r2SCAN meta-GGA run on Ac6TcO12 [R-3] finished: hole mass (in the ab plane) = 4.4 m_e, hole mass (along c) = 6.1 m_e
r2SCAN meta-GGA run on CrNi6Ga [P4/mmm] finished: permittivity at 633 nm (ε1) = -15, permittivity at 633 nm (ε2) = 33
r2SCAN meta-GGA run on Sn3(PO4)F3 [R3] finished: elastic constant (C11) = 32.5 GPa, elastic constant (C12) = 6.5 GPa, elastic constant (C13) = 7.2 GPa, elastic constant (C33) = 62.1 GPa, elastic constant (C44) = 15.1 GPa, elastic constant (C14) = 5.0 GPa
r2SCAN+rVV10 shifted to the HSE06 gap run on Cs3GaU3S8 [R-3m] finished: refractive index at long wavelengths = 2.59, electronic permittivity = 6.73, refractive index at 589 nm = 1.89, birefringence at long wavelengths = 0.639, birefringence at 589 nm = 0.525, onset of direct absorption at 1 per μm = 1.37 eV
r2SCAN meta-GGA run on Ti2Fe4Ga3 [P-3m1] finished: states at the Fermi level per eV per atom of its element (Ti 3d) = 0.43, states at the Fermi level per eV per atom of its element (Fe 3d) = 0.75, states at the Fermi level per eV per atom of its element (Ga 4s) = 0.014, states at the Fermi level per eV per atom of its element (Ga 4p) = 0.14
r2SCAN meta-GGA run on Zr2Ti3Ru [R-3m] finished: field gradient Vzz (Zr) = 10.8 ×10²¹ V/m², field gradient's asymmetry (Zr) = 0.00, quadrupole coupling size (Zr) = 45.9 MHz, highest NQR line (Zr) = 13.8 MHz, field gradient Vzz (Ti) = 2.16 ×10²¹ V/m², field gradient's asymmetry (Ti) = 0.90
r2SCAN meta-GGA run on CuAlOTe [P4/nmm] (remark: elastically unstable) finished: elastic constant (C11) = 134 GPa, elastic constant (C12) = 88.9 GPa, elastic constant (C13) = 25.9 GPa, elastic constant (C33) = 108 GPa, elastic constant (C44) = -34.8 GPa, elastic constant (C66) = 73.4 GPa
r2SCAN meta-GGA run on WMo5 [Cmmm] finished: interband ε2 (0.5 eV) = 26, interband ε2 (0.75 eV) = 23, interband ε2 (1 eV) = 22, interband ε2 (1.25 eV) = 19, interband ε2 (1.5 eV) = 21, interband ε2 (2 eV) = 30
r2SCAN+rVV10 run on C16H14 [P21] finished: electron effective mass = 2.80 m_e
r2SCAN+U run on Ca2ScWO6 [P21/c] finished: elastic constant (C46) = 4.8 GPa
r2SCAN meta-GGA run on Ba3CoN2F [P4/mmm] finished: electrons per atom (filled shells, F 2p) = 5.7, band centre from the Fermi level (filled shells, F 2p) = -7.72 eV
r2SCAN+rVV10 run on K2CmCl5 [Pnma] finished: band centre from the valence band top (filled shells, Cl 3p) = -1.29 eV
r2SCAN meta-GGA run on Sc5Sb3 [Pnma] finished: log moment slope with log volume = 2.72, hydrostatic bulk modulus = 77.5 GPa
r2SCAN+rVV10 run on CoVSe4 [Cm] finished: states at the Fermi level per eV per atom of its element (Co 3d) = 0.063, states at the Fermi level per eV per atom of its element (V 3d) = 0.40, states at the Fermi level per eV per atom of its element (Se 4p) = 0.089
r2SCAN meta-GGA run on BaAg3Al5 [Cmcm] finished: wavelength (dip in reflectance) = 690 nm, reflectance (dip in reflectance) = 57 %
r2SCAN meta-GGA run on SrLaAuZn [F-43m] finished: permittivity at 633 nm (ε1) = -6.3, permittivity at 633 nm (ε2) = 17